DFT results

1. SnNiRhLaAs in P4/nmm: SevenNet-0 (machine-learned potential) volume 19.6 Å³ per atom
2. MoYO4 in I41/amd: r2SCAN+rVV10 volume 14.1 Å³ per atom
3. ZnCaCl4 in I41/a: PBEsol+D3(BJ) volume 22.0 Å³ per atom
4. Ba2NF in R-3m: PBEsol volume 22.3 Å³ per atom
5. Rh3La2Ge in P63/mmc: PBEsol volume 18.4 Å³ per atom
6. Mo2CrCN2 in P-6m2: r2SCAN volume 9.5 Å³ per atom
7. Pd3As2 in Ibam: r2SCAN volume 16.7 Å³ per atom
8. Hg4S3Se in Pm: HSE06 volume 26.8 Å³ per atom
9. Nb2YO6 in C2/m: PBEsol volume 13.4 Å³ per atom
10. Ca2WSeO8 in P2/c: PBEsol volume 12.5 Å³ per atom
11. PbAuPt2La4 in Pmm2: PBEsol volume 26.9 Å³ per atom
12. NiPt4Co in P4/mmm: EAM (force field) volume 13.5 Å³ per atom
13. Cu4Pt2Co in Immm: r2SCAN volume 12.7 Å³ per atom
14. Ga2Pb7 in P-31m: PBEsol volume 27.7 Å³ per atom
15. Ca3Hf2SnN6 in C2/m: LAK volume 13.3 Å³ per atom
16. Ni2SnAs in Pmmn: r2SCAN volume 15.4 Å³ per atom